First-principles data

additional C atom in a-Ru37Ta37N26, lowest-energy site, averaged over cells | r²SCAN (remark: a learned potential made the glass) | C–host nearest-neighbor distance: 2.06 Å | coordination number of C: 6